Relaxed structures from a DFT study of interstitial H near the interface of amorphous La2O3 on amorphous HfO2

They can include metastable forms and reference structures, such as a clean host or a free molecule. Learned potentials proposed many of the starting structures, and made any amorphous part.

A periodic cell (HHf40La36O134, net moment 1 μB), relaxed in r2SCAN:
211
Lattice="11 0 0 0 11 0 0 0 24.8596" pbc="T T T"
La 1.975 9.164 0.086
La 1.242 4.701 0.316
O 4.436 6.161 0.287
Hf 9.672 7.108 0.345
O 8.287 2.161 0.357
O 0.598 7.339 0.853
La 7.624 10.557 0.923
O 0.715 10.823 0.874
La 4.364 1.952 1.106
O 8.894 8.53 1.44
O 0.315 3.035 1.486
La 7.574 4.346 1.484
O 5.92 8.574 1.576
O 9.48 5.65 1.746
O 2.905 8.548 2.04
O 6.007 0.61 2.247
O 3.701 3.821 2.353
La 4.043 6.029 2.85
La 0.743 0.802 2.967
O 6.369 5.721 3.023
O 3.241 0.843 3.129
La 4.56 9.797 3.205
La 0.779 7.972 3.303
O 9.484 0.153 3.406
La 7.709 7.699 3.4
O 8.153 3.449 3.534
La 10.578 4.284 3.676
O 1.568 5.888 3.773
La 7.542 1.208 4.036
O 0.95 2.593 4.526
La 3.45 2.796 4.53
O 9.744 7.859 4.463
O 6.63 9.45 4.472
O 1.103 10.02 4.464
O 3.902 8.189 4.946
O 4.268 4.96 5.057
O 5.755 2.256 5.245
La 6.602 4.504 5.324
La 9.885 10.07 5.692
O 7.32 6.7 5.757
O 9.958 4.378 5.853
O 8.499 0.93 6.23
La 2.671 10.516 6.191
La 2.591 6.419 6.298
O 0.667 7.669 6.535
La 5.716 8.289 6.479
La 9.59 6.571 6.628
O 2.793 1.952 6.718
La 0.436 2.64 6.891
O 5.091 10.539 7.057
O 0.608 10.854 7.187
La 6.617 1.331 7.463
O 1.604 4.561 7.639
O 9.083 8.835 7.629
O 6.396 3.705 7.751
O 3.072 8.751 7.801
O 4.208 5.873 7.949
La 3.843 3.537 8.243
La 0.717 8.862 8.535
O 9.554 6.028 8.933
O 5.889 8.128 9.011
O 0.451 2.291 9.277
La 4.479 10.062 9.277
O 4.419 1.443 9.498
La 7.748 4.675 9.553
O 7.104 10.995 9.573
La 8.048 8.84 9.661
La 3.979 6.744 9.943
La 0.52 4.947 9.953
La 9.611 1.076 10.14
O 1.717 7.192 10.113
O 2.207 10.216 10.139
O 2.817 4.006 10.373
O 10.214 9.683 10.384
La 2.107 1.414 10.643
O 9.449 3.6 10.687
O 5.852 4.052 11.116
La 6.074 1.706 11.266
O 7.726 6.029 11.667
O 4.647 8.792 11.755
La 1.044 8.966 11.808
H 5.584 9.053 11.913
O 8.338 1.186 12.113
O 0.101 1.285 12.201
O 4.401 5.94 12.319
O 10.716 7.059 12.348
O 3.805 1.608 12.361
O 0.947 4.661 12.437
O 7.517 9.524 12.378
La 3.148 3.914 12.731
Hf 6.34 5.128 12.769
La 9.664 3.248 12.923
La 8.614 7.652 13.116
O 7.208 3.327 13.349
O 2.034 10.655 13.297
O 2.229 7.511 13.428
Hf 4.243 7.629 13.501
O 6.017 0.766 13.613
Hf 8.032 10.983 13.623
O 6.239 7.145 13.746
Hf 0.749 6.176 13.788
Hf 3.866 0.362 14.006
O 9.88 9.865 14.048
Hf 0.417 0.582 14.123
O 5.21 4.384 14.466
O 4.402 9.429 14.483
O 9.577 1.484 14.562
O 1.327 2.296 14.602
O 10.619 4.591 14.73
O 7.955 5.837 14.849
Hf 6.291 2.469 14.943
O 2.407 5.059 14.879
O 10.355 7.266 15.034
O 4.197 1.988 15.074
O 7.679 8.961 15.447
O 4.457 7.06 15.514
O 7.49 0.769 15.666
Hf 6.618 7.101 15.799
O 2.744 10.893 15.947
Hf 1.14 3.724 15.957
Hf 9.752 8.946 16.043
O 8.079 3.316 16.07
Hf 4.14 4.863 16.131
Hf 9.421 5.438 16.176
O 10.995 10.962 16.167
O 5.143 0.023 16.53
Hf 3.979 9.123 16.473
Hf 9.284 1.445 16.678
O 5.452 3.041 16.864
O 2.91 3.421 16.871
O 0.415 5.668 16.904
O 10.698 2.906 17.142
O 8.685 7.184 17.052
Hf 6.859 10.257 17.054
Hf 3.774 1.522 17.178
O 5.953 5.571 17.203
O 2.246 8.372 17.192
O 5.789 8.441 17.25
O 8.851 10.438 17.431
O 3.357 6.029 17.634
Hf 1.452 10.336 17.56
O 10.859 8.915 17.74
Hf 7.117 3.66 17.869
O 1.856 1.365 18.049
O 8.772 4.873 18.065
O 7.885 1.802 18.201
Hf 1.442 6.612 18.307
O 3.495 10.296 18.3
O 1.437 4.506 19.002
Hf 4.842 6.253 18.971
O 6.274 10.321 19.001
O 10.125 1.045 19.081
O 4.632 1.688 19.141
Hf 0.59 2.63 19.159
Hf 8.897 6.514 19.205
O 8.484 8.5 19.225
Hf 9.863 10.002 19.329
O 6.854 6.505 19.636
O 0.939 10.295 19.573
O 10.867 6.948 19.655
O 4.47 4.552 19.828
O 7.054 3.425 19.871
Hf 4.494 10.791 19.96
O 2.732 6.637 20.085
O 4.789 7.946 20.084
Hf 6.695 8.617 20.156
O 9.958 3.286 20.307
Hf 8.453 1.85 20.35
O 1.736 2.598 20.829
Hf 5.277 2.839 20.791
Hf 2.442 4.671 20.822
O 8.509 10.753 20.788
O 10.352 9.099 21.247
O 3.174 9.651 21.177
O 9.075 5.849 21.285
O 5.764 9.95 21.419
O 0.656 5.202 21.499
Hf 1.238 9.932 21.481
O 6.726 1.671 21.63
O 4.145 1.056 21.66
O 7.583 7.934 21.802
Hf 10.83 7.015 21.943
Hf 3.628 7.638 21.854
O 3.741 3.499 22.017
Hf 10.123 4.03 22.273
O 6.13 4.232 22.301
O 9.105 2.185 22.407
O 1.552 8.106 22.432
Hf 7.368 5.934 22.501
Hf 8.581 9.561 22.542
O 2.997 5.837 22.591
O 1.094 0.435 22.68
O 5.393 6.679 22.679
Hf 2.495 2.007 22.809
Hf 5.009 10.701 23.134
O 0.667 3.124 23.35
O 8.408 4.383 23.42
O 9.721 8.081 23.378
Hf 7.27 2.556 23.492
Hf 4.524 4.765 23.614
O 10.618 5.734 23.659
O 4.126 8.808 23.654
O 6.716 9.429 23.839
O 9.09 10.736 23.967
O 3.367 0.568 24.124
O 6.066 0.981 24.196
O 3.089 3.38 24.361
O 7.438 6.621 24.445
La 10.492 1.438 24.566
Hf 5.704 7.741 24.655
O 5.862 3.621 24.764

A periodic cell (HHf40La36O134, charge +1), relaxed in r2SCAN:
211
Lattice="11 0 0 0 11 0 0 0 24.8596" pbc="T T T"
La 1.982 9.157 0.089
La 1.222 4.697 0.315
O 4.432 6.164 0.285
Hf 9.675 7.11 0.343
O 8.287 2.174 0.358
O 0.599 7.345 0.855
La 7.618 10.545 0.917
O 0.72 10.816 0.874
La 4.371 1.945 1.097
O 0.329 3.016 1.504
La 7.586 4.354 1.47
O 8.882 8.513 1.453
O 5.918 8.573 1.576
O 9.516 5.618 1.713
O 2.901 8.54 2.061
O 6.013 0.599 2.256
O 3.722 3.8 2.365
La 4.042 6.004 2.837
La 0.76 0.788 2.968
O 3.248 0.832 3.131
O 6.378 5.716 3.053
La 4.562 9.786 3.223
La 0.794 7.96 3.313
O 9.485 0.142 3.403
La 7.704 7.704 3.42
O 8.158 3.469 3.546
La 10.603 4.26 3.68
O 1.576 5.869 3.775
La 7.561 1.228 4.015
La 3.454 2.772 4.535
O 9.745 7.828 4.474
O 6.604 9.408 4.514
O 1.098 10.015 4.487
O 0.97 2.569 4.556
O 4.277 4.941 5.043
O 3.865 8.208 5.002
O 5.76 2.248 5.273
La 6.599 4.505 5.294
La 9.883 10.072 5.674
O 7.328 6.659 5.829
O 10.016 4.352 5.878
O 8.482 0.902 6.201
La 2.656 10.482 6.234
La 2.607 6.393 6.308
O 0.683 7.659 6.546
La 5.67 8.235 6.534
La 9.619 6.541 6.618
O 2.82 1.938 6.767
La 0.474 2.63 6.928
O 5.083 10.467 7.135
O 0.563 10.877 7.211
La 6.575 1.228 7.428
O 9.125 8.815 7.642
O 1.663 4.566 7.663
O 6.453 3.567 7.89
O 4.33 5.874 7.881
O 3.046 8.763 7.858
La 3.928 3.514 8.246
La 0.667 8.849 8.544
O 9.599 5.99 8.956
O 5.89 8.132 9.111
O 0.416 2.44 9.381
La 4.362 10.02 9.394
O 7.435 0.182 9.544
O 4.532 1.41 9.541
La 7.67 4.792 9.532
La 8.065 8.846 9.608
La 0.636 5.005 9.899
La 4.026 6.655 9.974
O 1.742 7.13 10.024
O 2.052 10.372 10.038
La 9.698 0.917 10.194
O 2.907 4.072 10.352
O 10.172 9.517 10.502
O 8.77 3.141 10.571
La 2.131 1.505 10.691
O 5.868 4.143 11.139
La 6.246 1.808 11.303
O 3.951 8.623 11.596
O 7.855 5.995 11.699
La 1.317 8.874 11.781
O 8.405 1.044 12.214
O 0.111 1.338 12.224
O 10.825 7.028 12.315
O 3.885 1.643 12.351
O 0.958 4.606 12.41
O 4.433 5.925 12.364
O 7.394 9.557 12.385
H 6.577 9.132 12.687
La 3.204 3.922 12.755
Hf 6.394 5.194 12.815
La 9.634 3.187 12.852
La 8.779 7.644 13.046
O 2.063 10.72 13.242
O 7.226 3.329 13.329
Hf 4.202 7.705 13.352
O 6.057 0.805 13.646
O 6.26 7.3 13.626
O 2.207 7.503 13.596
Hf 8.081 0.031 13.826
Hf 0.762 6.124 13.808
Hf 3.9 0.402 13.997
Hf 0.452 0.574 14.143
O 9.865 9.864 14.076
O 4.453 9.464 14.415
O 5.258 4.417 14.474
O 9.577 1.488 14.58
O 1.33 2.281 14.637
O 10.581 4.547 14.702
O 7.905 5.868 14.744
O 2.404 5.03 14.862
Hf 6.284 2.521 14.955
O 10.317 7.239 14.974
O 4.191 2.046 15.056
O 7.654 9.063 15.381
O 4.484 7.076 15.467
O 7.498 0.851 15.719
Hf 6.592 7.174 15.714
O 2.732 10.893 15.9
Hf 1.137 3.726 15.972
O 8.077 3.406 16.067
Hf 4.145 4.906 16.12
Hf 9.359 5.415 16.116
Hf 9.724 8.906 16.056
O 10.997 10.984 16.178
Hf 3.969 9.125 16.404
O 5.131 0.058 16.476
Hf 9.313 1.453 16.746
O 5.454 3.065 16.87
O 2.916 3.449 16.873
O 0.381 5.682 16.858
O 8.634 7.207 16.964
Hf 6.831 10.297 17.064
Hf 3.771 1.549 17.169
O 10.692 2.931 17.156
O 5.952 5.608 17.181
O 2.245 8.384 17.158
O 5.787 8.485 17.196
O 8.84 10.424 17.416
Hf 1.458 10.338 17.545
O 3.345 6.053 17.613
O 10.858 8.898 17.725
Hf 7.106 3.706 17.877
O 1.858 1.377 18.026
O 8.775 4.909 18.048
O 7.874 1.835 18.2
Hf 1.421 6.614 18.275
O 3.503 10.31 18.262
O 10.114 1.05 19.003
O 1.425 4.517 18.979
Hf 4.834 6.267 18.953
O 6.267 10.334 18.997
O 4.626 1.696 19.129
Hf 0.596 2.638 19.154
Hf 8.894 6.516 19.215
O 8.479 8.499 19.201
Hf 9.858 10.003 19.313
O 6.846 6.511 19.627
O 10.865 6.949 19.64
O 0.928 10.311 19.558
O 4.47 4.561 19.808
O 7.054 3.447 19.875
Hf 4.479 10.795 19.946
O 2.726 6.646 20.065
O 4.786 7.96 20.065
Hf 6.692 8.621 20.149
Hf 8.441 1.859 20.346
O 9.96 3.271 20.3
O 1.737 2.609 20.819
Hf 5.27 2.849 20.783
Hf 2.442 4.686 20.807
O 8.52 10.764 20.771
O 10.348 9.098 21.233
O 3.164 9.656 21.156
O 9.07 5.852 21.269
O 5.757 9.955 21.406
O 0.652 5.201 21.485
Hf 1.231 9.938 21.471
O 4.14 1.063 21.648
O 6.722 1.678 21.62
Hf 3.626 7.647 21.841
O 7.585 7.94 21.79
Hf 10.835 7.018 21.938
O 3.737 3.51 22.006
Hf 10.123 4.029 22.268
O 6.125 4.236 22.3
O 9.098 2.187 22.402
O 1.55 8.114 22.425
Hf 7.364 5.938 22.496
Hf 8.585 9.563 22.534
O 2.998 5.846 22.573
O 1.091 0.443 22.669
O 5.393 6.687 22.673
Hf 2.494 2.014 22.802
Hf 5.008 10.708 23.123
O 0.659 3.126 23.351
O 8.407 4.389 23.412
O 9.722 8.084 23.373
Hf 7.268 2.561 23.488
Hf 4.518 4.769 23.609
O 10.619 5.739 23.647
O 4.124 8.816 23.643
O 6.715 9.429 23.829
O 9.088 10.736 23.964
O 3.368 0.577 24.113
O 6.069 0.982 24.192
O 3.086 3.388 24.358
O 7.435 6.621 24.443
La 10.493 1.432 24.568
Hf 5.702 7.746 24.649
O 5.862 3.628 24.763

A periodic cell (HHf40La36O134, charge -1), relaxed in r2SCAN:
211
Lattice="11 0 0 0 11 0 0 0 24.8596" pbc="T T T"
La 1.98 9.136 0.109
La 1.234 4.675 0.34
O 4.425 6.152 0.29
O 8.276 2.156 0.37
Hf 9.675 7.097 0.36
O 0.591 7.342 0.888
La 7.613 10.538 0.931
O 0.71 10.797 0.87
La 4.357 1.934 1.09
O 0.315 2.998 1.501
La 7.578 4.345 1.473
O 8.853 8.495 1.454
O 5.892 8.559 1.594
O 9.514 5.595 1.719
O 2.895 8.521 2.075
O 5.997 0.592 2.252
O 3.647 3.807 2.327
La 4.026 5.995 2.835
La 0.743 0.771 2.964
O 6.356 5.697 3.036
O 3.234 0.835 3.071
La 4.542 9.784 3.246
O 9.463 0.133 3.372
La 7.659 7.7 3.432
La 0.792 7.955 3.359
O 8.143 3.461 3.554
La 10.578 4.253 3.691
O 1.551 5.849 3.781
La 7.545 1.218 4.012
O 0.946 2.559 4.532
La 3.429 2.752 4.512
O 9.711 7.835 4.452
O 6.578 9.418 4.504
O 1.11 10.022 4.484
O 4.258 4.911 5.008
O 3.832 8.195 5
O 5.726 2.228 5.249
La 6.57 4.481 5.325
La 9.864 10.066 5.682
O 7.297 6.646 5.801
O 9.994 4.349 5.883
O 8.456 0.895 6.177
La 2.571 6.371 6.296
La 2.648 10.412 6.298
O 0.649 7.682 6.471
La 9.581 6.551 6.596
La 5.623 8.184 6.595
O 2.811 1.9 6.711
La 0.483 2.581 6.908
O 5.045 10.417 7.154
O 0.536 10.854 7.197
La 6.538 1.197 7.424
O 1.655 4.531 7.604
O 9.055 8.822 7.601
O 4.346 5.843 7.799
O 6.484 3.548 7.857
O 3.03 8.609 7.872
La 3.895 3.499 8.224
La 0.633 8.782 8.547
O 9.555 6.105 8.922
O 5.896 8.114 9.095
O 0.548 2.354 9.318
O 7.488 0.265 9.507
O 4.48 1.42 9.477
La 7.702 4.803 9.549
La 4.371 9.966 9.491
La 8.061 8.866 9.616
La 0.506 4.905 9.899
La 3.876 6.59 9.919
O 1.576 7.058 9.981
O 2.035 10.332 9.986
La 9.762 0.971 10.197
O 2.882 4.16 10.311
O 10.17 9.581 10.431
O 9.249 3.461 10.53
La 2.205 1.447 10.708
O 5.928 4.146 11.076
La 6.166 1.698 11.259
O 3.709 8.435 11.461
O 7.826 6.08 11.686
La 1.285 8.866 11.771
O 8.467 1.212 12.146
O 0.166 1.338 12.24
H 6.443 9.838 12.189
O 3.892 1.883 12.343
O 4.445 5.942 12.321
O 0.892 4.688 12.411
O 10.761 7.132 12.391
O 7.437 9.672 12.404
La 3.149 4.023 12.739
Hf 6.386 5.191 12.76
La 9.691 3.264 12.876
La 8.674 7.732 13.119
O 2.133 10.771 13.177
O 7.28 3.416 13.336
Hf 4.237 7.766 13.27
O 6.193 0.88 13.6
O 2.228 7.519 13.6
Hf 4.044 0.362 13.739
O 6.241 7.256 13.651
Hf 8.153 0.142 13.75
Hf 0.735 6.201 13.837
O 9.904 9.89 14.097
Hf 0.522 0.595 14.154
O 5.228 4.396 14.447
O 4.429 9.448 14.441
O 9.638 1.519 14.588
O 1.331 2.323 14.647
O 10.598 4.591 14.742
O 7.927 5.904 14.823
Hf 6.315 2.531 14.923
O 2.38 5.069 14.887
O 4.285 1.896 15.029
O 10.33 7.271 15.037
O 4.459 7.048 15.448
O 7.688 8.97 15.457
O 7.524 0.798 15.736
Hf 6.542 7.143 15.719
Hf 1.14 3.753 15.993
O 2.703 10.851 15.969
O 8.095 3.376 16.076
Hf 4.139 4.918 16.093
Hf 9.758 8.944 16.083
Hf 9.376 5.436 16.165
O 10.992 10.985 16.204
Hf 3.952 9.12 16.406
O 5.141 10.985 16.56
Hf 9.32 1.439 16.737
O 2.946 3.42 16.815
O 5.465 3.038 16.854
O 0.392 5.683 16.91
Hf 3.787 1.51 17.098
O 8.742 7.198 17.088
Hf 6.856 10.233 17.059
O 10.705 2.92 17.176
O 5.95 5.589 17.181
O 2.235 8.357 17.188
O 5.762 8.431 17.223
O 8.85 10.422 17.465
O 3.347 6.033 17.632
Hf 1.468 10.341 17.581
O 10.876 8.914 17.777
Hf 7.107 3.67 17.867
O 1.882 1.377 18.049
O 8.767 4.878 18.074
O 7.903 1.829 18.225
Hf 1.438 6.641 18.292
O 3.49 10.254 18.321
Hf 4.85 6.261 18.945
O 10.13 1.049 19.041
O 1.451 4.49 18.988
O 6.285 10.298 19.012
O 4.643 1.68 19.127
Hf 0.611 2.619 19.158
Hf 8.909 6.524 19.192
O 8.492 8.509 19.264
Hf 9.871 10.01 19.347
O 6.861 6.51 19.628
O 0.941 10.327 19.61
O 10.874 6.944 19.671
O 4.479 4.566 19.821
O 7.051 3.442 19.878
Hf 4.498 10.79 19.941
O 2.714 6.646 20.086
O 4.789 7.931 20.092
Hf 6.693 8.603 20.17
Hf 8.453 1.865 20.349
O 9.972 3.269 20.325
O 1.743 2.598 20.841
Hf 5.273 2.835 20.77
Hf 2.446 4.676 20.808
O 8.541 10.778 20.811
O 3.185 9.653 21.202
O 9.079 5.843 21.302
O 10.36 9.092 21.267
O 5.771 9.946 21.423
O 0.661 5.19 21.503
Hf 1.247 9.93 21.503
O 6.728 1.679 21.623
O 4.145 1.056 21.658
O 7.582 7.929 21.823
Hf 10.836 7.006 21.948
Hf 3.628 7.632 21.853
O 3.748 3.503 22.006
Hf 10.125 4.028 22.285
O 6.138 4.227 22.312
O 9.1 2.188 22.427
O 1.556 8.098 22.449
Hf 7.373 5.926 22.514
Hf 8.59 9.552 22.546
O 3.001 5.832 22.587
O 1.087 0.443 22.688
O 5.395 6.673 22.689
Hf 2.497 2.009 22.801
Hf 4.998 10.689 23.128
O 0.661 3.118 23.368
O 8.411 4.382 23.444
O 9.723 8.069 23.393
Hf 7.264 2.553 23.491
Hf 4.522 4.761 23.607
O 10.633 5.729 23.67
O 4.123 8.797 23.665
O 6.707 9.418 23.853
O 9.084 10.721 23.981
O 3.362 0.561 24.12
O 6.062 0.973 24.187
O 3.087 3.374 24.35
O 7.431 6.606 24.464
La 10.485 1.425 24.57
Hf 5.7 7.734 24.665
O 5.857 3.618 24.772

A periodic cell (HHf40La36O134, net moment 1 μB), relaxed in r2SCAN:
211
Lattice="11 0 0 0 11 0 0 0 24.8596" pbc="T T T"
La 1.978 9.146 0.092
La 1.219 4.693 0.305
O 4.431 6.151 0.29
Hf 9.666 7.1 0.345
O 8.284 2.167 0.357
O 0.59 7.337 0.862
La 7.611 10.54 0.917
O 0.718 10.808 0.879
La 4.367 1.938 1.093
O 0.328 3.011 1.505
La 7.578 4.339 1.473
O 8.872 8.504 1.456
O 5.909 8.557 1.583
O 9.503 5.609 1.72
O 2.896 8.529 2.064
O 6.004 0.591 2.255
O 3.729 3.791 2.371
La 4.042 5.997 2.842
La 0.755 0.782 2.972
O 3.243 0.824 3.138
O 6.375 5.707 3.055
La 4.556 9.777 3.226
La 0.79 7.95 3.32
O 9.483 0.138 3.411
La 7.698 7.694 3.423
O 8.153 3.453 3.549
La 10.597 4.249 3.683
O 1.572 5.858 3.777
La 7.548 1.212 4.024
La 3.45 2.768 4.541
O 9.741 7.824 4.476
O 6.605 9.41 4.508
O 1.097 10.005 4.485
O 0.966 2.561 4.562
O 4.274 4.933 5.049
O 3.873 8.194 4.997
O 5.751 2.238 5.271
La 6.597 4.494 5.308
La 9.879 10.067 5.68
O 7.323 6.655 5.831
O 10.009 4.349 5.879
O 8.466 0.888 6.203
La 2.656 10.492 6.234
La 2.606 6.393 6.318
O 0.679 7.656 6.544
La 5.669 8.236 6.543
La 9.618 6.539 6.626
O 2.819 1.941 6.777
La 0.476 2.636 6.946
O 5.085 10.47 7.131
O 0.563 10.88 7.202
La 6.569 1.23 7.448
O 9.114 8.806 7.642
O 1.67 4.568 7.66
O 3.04 8.781 7.847
O 6.454 3.584 7.852
O 4.332 5.888 7.884
La 3.931 3.524 8.257
La 0.667 8.853 8.548
O 9.61 5.978 8.955
O 5.881 8.146 9.104
O 0.414 2.446 9.387
La 4.357 10.03 9.402
O 7.44 0.177 9.547
O 4.55 1.415 9.527
La 7.66 4.798 9.527
La 8.057 8.847 9.623
La 0.639 5.02 9.931
La 4.029 6.657 9.991
O 1.746 7.137 10.014
O 2.046 10.381 10.037
La 9.696 0.915 10.234
O 2.905 4.08 10.354
O 10.176 9.506 10.485
O 8.74 3.141 10.57
La 2.146 1.519 10.692
O 5.867 4.169 11.117
La 6.29 1.813 11.339
O 7.813 6.061 11.648
O 3.946 8.625 11.59
La 1.297 8.89 11.797
O 8.435 1.053 12.242
O 0.149 1.361 12.205
O 3.91 1.661 12.348
O 10.836 7.002 12.285
O 0.966 4.608 12.421
O 4.418 5.935 12.37
O 7.42 9.574 12.383
H 6.61 9.14 12.693
La 3.196 3.923 12.785
Hf 6.39 5.229 12.801
La 9.626 3.193 12.861
La 8.801 7.663 13.03
O 2.107 10.743 13.216
O 7.214 3.359 13.295
Hf 4.196 7.72 13.357
O 6.249 7.327 13.617
O 2.195 7.528 13.606
O 6.072 0.823 13.655
Hf 0.752 6.144 13.823
Hf 8.133 0.001 13.906
O 10.016 9.86 13.909
Hf 3.939 0.42 13.997
Hf 0.482 0.571 14.097
O 4.458 9.473 14.416
O 5.252 4.442 14.47
O 9.606 1.512 14.555
O 1.341 2.296 14.622
O 10.576 4.56 14.702
O 7.896 5.879 14.684
Hf 6.294 2.553 14.943
O 2.398 5.045 14.872
O 10.291 7.258 14.955
O 4.193 2.064 15.059
O 7.645 9.116 15.328
O 4.478 7.085 15.471
O 7.451 0.902 15.748
Hf 6.609 7.189 15.704
O 2.735 10.892 15.905
O 8.051 3.448 16.014
Hf 1.112 3.722 15.97
Hf 9.723 9.077 15.992
Hf 4.141 4.911 16.125
Hf 9.343 5.478 16.086
O 0.021 10.977 16.157
Hf 3.97 9.12 16.401
O 5.118 0.06 16.486
Hf 9.325 1.363 16.661
O 5.454 3.077 16.879
O 2.9 3.448 16.871
O 0.366 5.685 16.862
O 8.551 7.214 16.935
O 2.241 8.367 17.149
Hf 6.825 10.311 17.064
Hf 3.763 1.557 17.166
O 10.717 2.857 17.159
O 5.947 5.621 17.181
O 5.801 8.501 17.178
O 8.821 10.443 17.491
O 3.345 6.048 17.628
Hf 1.466 10.316 17.552
O 10.844 8.935 17.712
Hf 7.146 3.684 17.852
O 8.795 4.911 18.02
O 1.871 1.349 18.06
O 7.955 1.856 18.2
Hf 1.416 6.611 18.273
O 3.507 10.266 18.271
O 1.419 4.516 18.984
Hf 4.852 6.256 18.951
O 6.259 10.334 18.999
O 4.62 1.684 19.129
O 10.152 1.012 19.152
Hf 0.579 2.62 19.151
Hf 8.889 6.508 19.196
O 8.48 8.482 19.21
Hf 9.878 9.969 19.332
O 6.854 6.501 19.649
O 10.858 6.958 19.638
O 0.964 10.242 19.567
O 4.462 4.562 19.818
O 7.046 3.433 19.862
Hf 4.471 10.783 19.945
O 2.715 6.65 20.081
O 4.794 7.951 20.063
Hf 6.7 8.627 20.155
Hf 8.451 1.84 20.335
O 9.945 3.29 20.297
O 1.728 2.61 20.826
Hf 5.274 2.843 20.771
Hf 2.436 4.679 20.802
O 8.477 10.721 20.782
O 3.173 9.646 21.185
O 9.07 5.856 21.269
O 10.35 9.098 21.259
O 5.748 9.95 21.41
O 0.649 5.201 21.492
Hf 1.237 9.928 21.485
O 6.72 1.674 21.621
O 4.131 1.056 21.65
Hf 3.622 7.633 21.835
O 7.574 7.937 21.805
Hf 10.827 7.012 21.94
O 3.738 3.503 22.005
Hf 10.118 4.021 22.259
O 6.124 4.23 22.298
O 9.105 2.172 22.405
O 1.548 8.104 22.437
Hf 7.361 5.932 22.487
Hf 8.578 9.558 22.541
O 2.992 5.835 22.584
O 1.089 0.442 22.674
O 5.386 6.677 22.676
Hf 2.492 2.011 22.796
Hf 4.997 10.697 23.124
O 0.655 3.123 23.354
O 8.403 4.38 23.401
O 9.715 8.071 23.381
Hf 7.266 2.553 23.479
Hf 4.516 4.761 23.603
O 10.614 5.73 23.654
O 4.121 8.804 23.656
O 6.708 9.423 23.84
O 9.087 10.725 23.977
O 3.362 0.568 24.118
O 6.064 0.974 24.19
O 3.083 3.38 24.358
O 7.43 6.608 24.442
La 10.491 1.427 24.565
Hf 5.697 7.734 24.651
O 5.86 3.617 24.761
